Simulation summary

Task: estimate the AM05 result for TiNbN2 (P4/mmm, no. 123) (-0.8% [001] uniaxial strain) (remark: doubtful: the k-mesh, or the interpolation on it, may be too coarse).
Answer: average DOS within approximately ±0.2 eV of the Fermi level 0.455 states/eV per atom and mean Fermi speed 7.799 10⁵ m/s

Q: What does DFT (r2SCAN) give for Si3As3N (P6_3/m, no. 176) ((0001) in-plane biaxial strain of +1.5%)?
A: The volume per atom is 20.7 Å³ per atom.

Q: What does DFT (PBE) give for KLiBi2O6 (R3m, no. 160)?
A: The volume per atom is 15.9 Å³ per atom.

Q: What does PET-MAD-S 1.6+D3(BJ) (machine-learned potential) give for WMo3S3Se5 (P3m1, no. 156) (under biaxial strain of +3% in the (0001) plane, other dimensions fixed)?
A: The strain energy is 23.72 meV/atom and the average in-plane stress (tensile positive) is 6.093 GPa.

Q: What does DFT (PBE) give for WRuIr2O8 (Cmmm, no. 65)?
A: The a-axis lattice constant is 6.503 Å, the b is 6.642 Å, the unit-cell parameter c is 6.189 Å, the volumetric mass density is 9.906 g/cm^3, the average nearest-neighbor distance is 1.964 Å and the shortest Ir–neighbor distance in the first coordination shell is 2.007 Å.

Q: What does DFT (PBEsol) give for CuCrTiSe4 (Ima2, no. 46)?
A: The maximum local spin moment is 2.632 μB.

Q: What does PET-OMAD-S (machine-learned potential) give for Pb2HfTaO6 (P4/mmm, no. 123) (under biaxial strain of +1% in the (001) plane, other dimensions fixed)?
A: The strain energy is 3.588 meV/atom and the average in-plane stress (tensile positive) is 4.146 GPa.

Q: What does DFT (PBE) give for GeFe2O4 (Fd-3m) (+1.6% uniaxial strain along [111], other dimensions held)?
A: The average nearest-neighbor distance is 1.905 Å, the shortest O–neighbor distance in the first coordination shell is 1.810 Å and the maximum first-shell O–neighbour separation r_max is 1.811 Å.